PBEsol ΔSCF on r2SCAN+rVV10 geometries gives a surface Hf atom (bonded to 6 O, and to S of the adsorbate; 3.3 Å below the adsorbate-free surface's top heavy atom) beside intact adsorbed BuSH on non-crystalline HfO₂ carrying 6.7 OH per nm² of surface (surface coverage 0.84 nm⁻²) (remark: its lab check passed, but had no case like this; one small patch, and a learned potential made the glass; less sure for a transition metal in a compound) a ΔBE(Hf 4f7/2) vs. the substrate peak of 0.18 eV.